SevenNet-0 (machine-learned potential) run on CuLiS [No. 194], (112̄0)-oriented surface, 7.8 Å thick film finished: γ_surf = 0.29 J m⁻²
DFT (PBEsol) run on GeSc₂Se₂Te₂ [No. 44], (010)-oriented surface, 8.5 Å thick film finished: γ_surf = 0.36 J m⁻²
DFT (PBEsol) run on rock-salt ZrC [No. 225], (001)-oriented surface, 7.0 Å thick film finished: γ_surf = 1.84 J m⁻² [expt.: ZrC (Fm-3m): mean surface energy = 0.9 J/m²]
DFT (PBEsol) run on SnCdNa₂Te₄ [No. 121], (100)-oriented surface, 4.1 Å thick film finished: γ_surf = 0.19 J m⁻²
MEAM (force field) run on cubic TiC, (110)-oriented surface, 15.3 Å thick film finished: γ_surf = 3.74 J m⁻² [expt.: TiC (Fm-3m): mean surface energy = 1.19 J/m² (polycrystal)]
r2SCAN meta-GGA run on Cd [No. 139], (001)-oriented surface, 10.1 Å thick film finished: γ_surf = 0.89 J m⁻² [expt.: Cd (phase not stated): mean surface energy = 0.67 J/m² (573 K)]
r2SCAN meta-GGA run on Pt₃W [No. 139], (100)-oriented surface, 5.9 Å thick film finished: γ_surf = 2.62 J m⁻²
DFT (PBE) run on zircon-type HfSiO₄, (110)-oriented surface, 9.3 Å thick film (remark: doubtful: it includes the strain energy of another functional's geometry) finished: γ_surf = 1.17 J m⁻²
DFT (PBE) run on alpha-quartz SiO₂, (0001)-oriented surface, 9.1 Å thick film (remark: doubtful: it includes the strain energy of another functional's geometry) finished: γ_surf = 2.22 J m⁻² [expt.: SiO2 (quartz, P3121): mean surface energy = 0.78 J/m² (powder)]
DFT-LDA run on rock-salt PbSe [Fm-3m], (001) surface, 9.3 Å film finished: γ_surf = 0.37 J m⁻²
DFT (PBE) run on 1T-NiTe₂ [No. 164], (101̄0)-oriented surface, 16.6 Å thick film finished: γ_surf = 0.43 J m⁻²
DFT (PBE) run on θ-Al₂O₃, (100)-oriented surface, 5.7 Å thick film (remark: doubtful: it includes the strain energy of another functional's geometry) finished: γ_surf = 0.60 J m⁻² [expt.: Al2O3 (phase not stated): mean surface energy = 0.905 J/m² (polycrystal)]
PET-OMat-S (machine-learned potential) run on WMoSi4 [P4/mmm], (110) surface, 4.5 Å film finished: γ_surf = 2.03 J m⁻²
DFT (PBEsol) run on GaInSb₂ [No. 31], (100)-oriented surface, 8.9 Å thick film finished: γ_surf = 0.47 J m⁻²
DFT (PBEsol) run on AlBNP [No. 8], (010)-oriented surface, 6.1 Å thick film finished: γ_surf = 0.81 J m⁻²
DFT (PBE) run on rock-salt HfC [Fm-3m], (110) surface, 6.5 Å film (remark: doubtful: it includes the strain energy of another functional's geometry) finished: γ_surf = 3.56 J m⁻² [expt.: HfC (phase not stated): mean surface energy = 1.825 J/m² (1773 K, multiphase equilibrium)]
MACE-MPA-0 (machine-learned potential) run on CuAl [No. 166], (101̄1)-oriented surface, 9.6 Å thick film finished: γ_surf = 0.93 J m⁻²
DFT (PBEsol) run on damiaoite (In₂Pt), (111)-oriented surface, 3.7 Å thick film finished: γ_surf = 0.83 J m⁻²
DFT (PBE) run on Ni₂GeSi [No. 31], (100)-oriented surface, 10.2 Å thick film finished: γ_surf = 1.59 J m⁻²
r2SCAN meta-GGA run on Mo₅Ti₂ [No. 12], (100)-oriented surface, 9.8 Å thick film finished: γ_surf = 2.74 J m⁻²
PET-OMat-S (machine-learned potential) run on Ti2MoAl [Fm-3m], (110) surface, 6.7 Å film finished: γ_surf = 2.02 J m⁻²
SevenNet-0 (machine-learned potential) run on AgPS3 [C2/m], (110) surface, 22.6 Å film finished: γ_surf = 0.02 J m⁻²
PET-OMat-S (machine-learned potential) run on CrSe [No. 194], (112̄0)-oriented surface, 7.4 Å thick film (remark: not the ground state) finished: γ_surf = 0.40 J m⁻²
PW91 run on TiGeO₄ [No. 65], (010)-oriented surface, 9.6 Å thick film (remark: doubtful: it includes the strain energy of another functional's geometry) finished: γ_surf = 1.02 J m⁻²
DFT (PBE) run on CaMnBi2 [P4/nmm], (100) surface, 4.5 Å film (remark: not the ground state; doubtful: it includes the strain energy of another functional's geometry) finished: γ_surf = 0.49 J m⁻²
WC run on Sn₃Ge₂ [No. 127], (100)-oriented surface, 4.0 Å thick film (remark: doubtful: it includes the strain energy of another functional's geometry) finished: γ_surf = 0.47 J m⁻²
PET-OMat-S (machine-learned potential) run on NiRuGe₂ [No. 4], (100)-oriented surface, 14.3 Å thick film finished: γ_surf = 1.33 J m⁻²
DFT (PBEsol) run on rock-salt AlAs [Fm-3m], (001) surface, 15.8 Å film finished: γ_surf = 0.51 J m⁻²
PET-OMat-S (machine-learned potential) run on MgAg2 [C2/m], (110) surface, 8.9 Å film finished: γ_surf = 0.86 J m⁻²
PW91 run on Fe [No. 225], (111)-oriented surface, 17.7 Å thick film (remark: doubtful: it includes the strain energy of another functional's geometry) finished: γ_surf = 2.73 J m⁻² [expt.: Fe (δ, Im-3m): mean surface energy = 2.22 J/m² (high temperature, near melting point)]
DFT (PBEsol) run on In₂NSb [No. 160], (112̄0)-oriented surface, 5.8 Å thick film finished: γ_surf = 0.39 J m⁻²
PET-OMAD-S (machine-learned potential) run on B₂NP [No. 156], (112̄0)-oriented surface, 8.7 Å thick film finished: γ_surf = 0.18 J m⁻²